Simulation summary

| crystal | case | theory | remark | ⁷¹Ga quadrupole coupling C_Q (eQV_zz/h) [MHz] |
|---|---|---|---|---|
| amorphous InGaZnO4 of low density (5.24 g/cm³) | Ga atom (bonded to 4 O; 2.06 Å from the defect) at an O vacancy (charge +2; the missing O was bonded to 1 In, 1 Ga and 1 Zn; nearest metals Ga at 2.1 Å, In at 2.4 Å, Zn at 2.4 Å, Zn at 2.8 Å and In at 3.2 Å) | HSE06 on r2SCAN geometries | such values missed their lab check; a learned potential made the glass | -19.0 |